Computed values

According to r2SCAN, Ir2Au3 (P4/nmm) has a magnetic moment of 0.00 μB per atom. According to PBEsol, Sr3NiPd8 (R3m) (remark: the magnetic order is undecided) has a magnetic moment of 0.00 μB per atom. At the r2SCAN+U level, NiAl3O6 (P1) shows a bulk modulus of 240 GPa. According to r2SCAN+rVV10, a (11-20) slab of Mo2Mn3Si (P6_3/mmc) has a surface energy of 2.50 J/m². At the r2SCAN+DMFT at 600 K, paramagnetic level, Ru2O5 (Pbcm) shows a mass enhancement by DMFT of 1.27, an electronic heat capacity coefficient γ by DMFT, per formula unit of 11.2 mJ/(mol K²), a largest instantaneous local moment along one axis by DMFT of 1.68 μB, a paramagnet's largest lasting local moment along one axis by DMFT of 0.29 μB and a paramagnet's gap by DMFT of 0.0 eV. At the a learned potential, in random cells that it relaxed and DFT didn't level, K2LiSb3O9 (Pnn2) (pair: K Li) shows an ordering energy by a learned potential, in cells that it relaxed and DFT didn't of 10 meV per atom. At the r2SCAN+D4 level, a (10-10) slab of S (sulphur) (R-3) shows an ionization energy of 5.62 eV. At the GW (G0W0@r2SCAN) level, K2Hg2O2(O2) (Cmmm) shows a computed band gap of 1.64 eV.